r2SCAN+rVV10//rev-vdW-DF2 predicts that the reaction SiH3CH2CHCH2* → SiH2CH2CHCH2* + H* on Co/Si-terminated CoSi2(110) (remark: not checked against measurements) has a reaction energy at infinite separation of the adsorbed species of -1.22 eV.
HSE06-D3(BJ)//r2SCAN+rVV10 gives the reaction NH2* → NH* + H* (decomposition of an adsorbed fragment; the group's H moves to a surface Ge atom that is two bonds from its site, and its N atom bonds to a surface Ge atom that is bonded to its site) at neighbouring atoms of two dimers in one row (Ge-NH2 and Ge-H) on otherwise unpassivated Ge(001)-(2×1) (lateral cell area of 2.56 nm²) (remark: not checked against measurements; a state with two lone dangling bonds may have a lower, spin-polarized form; its electronic state is in doubt) an energy change of the reaction of 0.96 eV.
r2SCAN+rVV10 predicts that the reaction S-S + HCl → S-Cl + H-S of one molecule with one S-S bond in non-crystalline GeS2 (representative site, S–S bond 2.06 Å, attacked S bound to 1 S and 1 Ge, leaving S bound to 1 S and 1 Ge at 100° to the bond) (remark: this method missed its lab check on reaction energies; a learned potential made the glass; the molecule splits at another bond first) has an E(product) − E(empty glass) − E(free molecule) of 0.77 eV.
RPBE//r2SCAN+rVV10 gives the etch step (*NH)2(*O)Si(OH) + HF(g) + H2O(g) → (*NH)2(*O)SiF + H2O(g) + H2O(g) (HF replacing OH, with H2O as the proton's relay) on a-Si2N2O (1.7 NH2 nm⁻², 3.4 OH nm⁻², 3.4 NH nm⁻²) (central Si with r(Si–O) = 1.62, 1.66 Å and r(Si–N) = 1.70, 1.73 Å before reaction, scissile bond 1.62 Å, A_cell = 1.18 nm²) (remark: not checked against measurements; its edge-sharing tetrahedra may be unusually reactive; one patch of a glass that a learned potential made; one site of one small amorphous model; the surface is metastable, as it has a lower form) a reaction energy ΔEr (free reactants → free products) of -0.38 eV, a reaction energy from separated reactants to adsorbed products of -0.37 eV and a desorption energy E_des of both gas-phase products of 0.00 eV.
HSE06-D3(BJ)//r2SCAN+rVV10 with a CCSD(T) cluster correction gives the reaction O-Si(SiCl3)Cl2* + H2O → O-SiCl2(OH)* + SiHCl3 (co-reactant's ligand exchange; following O-H* + Si2Cl6 → O-Si(SiCl3)Cl2* + HCl; the grafted Si is bonded to one O of the surface; SiCl3 = trichlorosilyl) on α-cristobalite SiO2(101) at a hydroxyl coverage of 4.9 nm⁻² (one OH per silanol Si) (lateral cell size 1.63 nm²) (remark: not checked against measurements; other bonds change too) a reaction energy after byproduct desorption, relative to the separated reactants of -0.90 eV, a reaction energy from isolated reactants to adsorbed products (before desorption) of -1.47 eV and an E_des of the gas-phase product of 0.57 eV.
rev-vdW-DF2//r2SCAN+rVV10 gives the etch step (*C)2(*CH)CH + H2O2(g) → (*C)2CH(OH) + *CH(OH) (H2O2 breaking the C-C dimer bond) on diamond(100)-(2×1), with one H on each dimer atom (1.01 nm² cell) (remark: not checked against measurements) a reaction energy relative to the separated reactants of 0.02 eV and an E_rxn at the lowest-energy site found, separated reactants → product of -0.34 eV.
RPBE//rev-vdW-DF2 gives the reaction cyclo[CCCCHCHCH]* → CCHCHCHCC* on Si-terminated tetragonal WSi2(112) precovered with 14.5 Si per nm² (lateral cell area: 1.24 nm²) (remark: not checked against measurements; the surface itself rearranges; the layer rearranges into a lower form than its reference; the layer rearranges into a higher form than its reference, and a lower one may exist; the search may have missed a lower arrangement of the layer) a reaction energy at infinite separation of the adsorbed species of 1.25 eV.
r2SCAN+rVV10//rev-vdW-DF2 predicts that Al(CH3)I* → Al(CH3)* + I* on the Al-terminated D0₂₃ ZrAl3(110) surface (remark: this method puts whole depositions too far uphill) has a reaction energy at infinite separation of the adsorbed species of -0.29 eV.
HSE06-D3(BJ)//r2SCAN+rVV10 predicts that the etch step (*N)3Si(NH2) + HCl(g) → (*N)2SiCl(NH2) + *NH (HCl breaking the Si-N back bond) on amorphous Si3N4 with 4.3 NH2 and 4.3 NH per nm² (starting geometry around one Si atom: Si-N bonds of 1.73, 1.73, 1.79 and 1.79 Å, in a cell of 1.16 nm²) (remark: not checked against measurements; its edge-sharing tetrahedra may be unusually reactive; one patch of a glass that a learned potential made; one site of one small amorphous model; the surface is metastable, as it has a lower form) has a reaction energy relative to the separated reactants of 0.30 eV.
RPBE//rev-vdW-DF2 predicts that the reaction SiHF* → SiF* + H* on Si-terminated Mo5Si3(110) (remark: not checked against measurements) has a reaction energy at infinite separation of the adsorbed species of -0.17 eV.
RPBE//r2SCAN+rVV10 gives the etch step *TaF2 + *F → TaF3(g) (the Ta is an adatom, and takes F from the terrace) on Ta(110) with 0.8 F per nm² on its terrace (1.23 nm² cell) (remark: not checked against measurements; a structure isn't fully relaxed) a ΔE to the separated products of 2.89 eV, a desorption energy of the volatile product of 2.25 eV and an E_des (from the most stable adsorbed form found) of 2.60 eV.
optB88-vdW//rev-vdW-DF2 gives the reaction TiF2* + H* → TiF* + HF* on Si/Ti-terminated C54-TiSi2(131) (axes a < b < c) (remark: this method puts whole depositions too far uphill) a reaction energy at infinite separation of the adsorbed species of 2.44 eV.
r2SCAN+rVV10//rev-vdW-DF2 predicts that the reaction C2H4* → 2 CH2* on Si-terminated PtSi(011) (axes b < a < c) precovered with 15.8 Si per nm² (lateral cell area: 1.58 nm²) (remark: not checked against measurements; the surface itself rearranges; the layer rearranges into a higher form than its reference, and a lower one may exist; the search may have missed a lower arrangement of the layer) has a reaction energy at infinite separation of the adsorbed species of -0.01 eV.
rev-vdW-DF2 gives the elementary step Hf(NH)Cl2* → HfNCl2* + H* at the Hf/N-terminated (100) surface of HfN (remark: this method puts whole depositions too far uphill) a reaction energy at infinite separation of the adsorbed species of 0.00 eV.
RPBE//rev-vdW-DF2 gives CO_ads → C_ads + O_ads on Mo(110) (F precoverage = 10.7 nm⁻²) (lateral cell area: 1.12 nm²) (remark: not checked against measurements; the layer rearranges into a higher form than its reference, and a lower one may exist; the layer has a lower arrangement that the search missed) a reaction energy at infinite separation of the adsorbed species of -1.28 eV.
HSE06-D3(BJ)//r2SCAN+rVV10 gives the ligand transfer F* + SiCl4 → Cl* + SiFCl3, which hands Cl to a top Al atom (originally bonded to 3 O and 3 F; already with 2 Cl in place of as many F) on fluorinated α-Al2O3(0001) with 15.3 F/nm² (A = 1.37 nm² per surface cell) (remark: not checked against measurements; a surface atom is also pulled from its site; the product has a lower form) a reaction energy ΔE = E(separated products) − E(separated reactants) of 2.05 eV and a desorption energy of the volatile product of 0.80 eV.
HSE06-D3(BJ)//r2SCAN+rVV10 gives the ligand transfer O* + SO2Cl2 → O-SO2Cl* + Cl*, which hands Cl to a top Y atom (originally bonded to 5 O) on bare bixbyite-type Y2O3(111) (A = 1.94 nm² per surface cell) (remark: not checked against measurements; the ligand ends on another atom) an E_rxn at the lowest-energy site found, separated reactants → product of -4.74 eV.
r2SCAN+rVV10 predicts that the reaction Si-O + CH3OH → Si-OCH3 + H-O of one molecule with one Si-O bond in non-crystalline Zn2SiO4 (3 typical bonds, averaged) (remark: this method missed its lab check on reaction energies; a learned potential made the glass; the search is unsure in glasses with a metal; at some sites the attacked bond doesn't fully break; at some sites it includes a lasting rearrangement of the glass) has an E(product) − E(empty glass) − E(free molecule) of 1.85 eV.
optB88-vdW//rev-vdW-DF2 gives the reaction Ru(Me-amd)2(CO)2* → Ru(CH3NC(CH3)NCH2)(Me-amd)(CO)2* + H* on Ru(0001) (Me-amd: N,N'-dimethylacetamidinate) (remark: this method puts whole depositions too far uphill) a reaction energy at infinite separation of the adsorbed species of -0.40 eV.
RPBE//rev-vdW-DF2 predicts that the reaction Ir(C2H4)2(acac)* + O* → Ir(CH3C(O)CHC(CH2)O)(C2H4)2* + OH* on Ir(100) (acac: acetylacetonate) (remark: this method puts whole depositions too far uphill; a bond is so stretched that an adsorbate may be little more than its pieces) has a reaction energy at infinite separation of the adsorbed species of -0.99 eV.
rev-vdW-DF2 gives the reaction Zr(CH3O)(MeCp)2* → Zr(CH3O)(MeCp)* + (MeCp)* on Si-terminated ZrSi2(021) (axes c < a < b) (remark: this method puts whole depositions too far uphill) a reaction energy at infinite separation of the adsorbed species of -0.62 eV.
rev-vdW-DF2 gives the reaction cyclo[CH2CH2CHCHCH]* → CpH* + H* on Mo/Si-terminated tetragonal MoSi2(110) (remark: not checked against measurements) a reaction energy at infinite separation of the adsorbed species of -0.03 eV.
r2SCAN+rVV10//rev-vdW-DF2 predicts that dissociation of adsorbed Cu(P(CH3)3) into adsorbed Cu and adsorbed P(CH3)3 on the Al/Cu-terminated (001) surface of η2-CuAl, indexed with b < c < a (remark: this method puts whole depositions too far uphill) has a reaction energy at infinite separation of the adsorbed species of 0.50 eV.
rev-vdW-DF2 gives the reaction AlH3Cl* + Cu* → AlH2Cl* + CuH* on Al/Cu-terminated θ-CuAl2(101) (remark: this method puts whole depositions too far uphill) a reaction energy at infinite separation of the adsorbed species of -0.22 eV.
rev-vdW-DF2 predicts that the reaction Ni(PF3)4* → Ni(PF3)3* + PF3* on Ni/Si-terminated NiSi(010) (axes b < a < c) (remark: this method puts whole depositions too far uphill; the surface itself rearranges) has a reaction energy at infinite separation of the adsorbed species of -1.52 eV.
RPBE//r2SCAN+rVV10 gives the reaction BH3(g) + Cl* → BH2* + HCl(g) (exchange with a surface group; the two bonds swap partners) at a surface Ge atom next to Ge on Si(001) surface with a 2×1 surface unit cell and Cl termination (lateral cell area of 2.36 nm²) (remark: not checked against measurements) a net reaction energy including product desorption, from separated reactants to separated products of 0.35 eV.
RPBE//rev-vdW-DF2 predicts that the reaction Pt(CH3)2(cod)* → Pt(CH3)2* + cod* on Pt(111) (cod: 1,5-cyclooctadiene) (remark: this method puts whole depositions too far uphill) has a reaction energy at infinite separation of the adsorbed species of -0.66 eV.
r2SCAN+rVV10 predicts that the reaction F* + H* → HF(g) (recombinative desorption) at two bonded surface atoms (Si-F and C-H) on otherwise hydrogen-covered (11-20) face of 4H-SiC (lateral cell size 1.07 nm²) (remark: not checked against measurements) has an energy of the separated products relative to the initial state of 4.56 eV, an E_adsorbed products − E_reactants, before desorption of 3.93 eV and an E_des of the gas-phase product of 0.63 eV.
rev-vdW-DF2//r2SCAN+rVV10 predicts that the reaction O-H* + O-SnCl3* → (O)2SnCl2* + HCl (later ligand exchange; following O-H* + SnCl4 → O-SnCl3* + HCl; the grafted Sn is bonded to one O and one OH of the surface) on hydroxylated rutile SnO2(110), with 4.7 terminal OH and 4.7 bridging OH per nm² (1.29 nm² cell) (remark: not checked against measurements; sensitive to the slab's thickness) has an E_rxn to fully separated products of 1.12 eV, an energy change of reaction up to the adsorbed products of 0.68 eV and a desorption energy of the gas-phase product of 0.44 eV.
optB88-vdW//rev-vdW-DF2 predicts that the elementary step RuH(PF3)4* → Ru(PF3)4* + H* at the Al/Ru-terminated (110) surface of RuAl (remark: this method puts whole depositions too far uphill) has a reaction energy at infinite separation of the adsorbed species of -0.43 eV.
optB88-vdW//rev-vdW-DF2 gives the elementary step AlH3(N(CH3)3)* → AlH2(N(CH3)3)* + H* over the Al-terminated Ni2Al3(10-11) slab (remark: this method puts whole depositions too far uphill) a reaction energy at infinite separation of the adsorbed species of 0.06 eV.
RPBE//rev-vdW-DF2 gives the reaction AlH(CH3)2* → AlH(CH3)* + CH3* on Al/Rh-terminated RhAl(110) precovered with 3.0 PF3 per nm² (1.01 nm² cell) (remark: this method puts whole depositions too far uphill; a bond is so stretched that an adsorbate may be little more than its pieces) a reaction energy at infinite separation of the adsorbed species of -0.35 eV.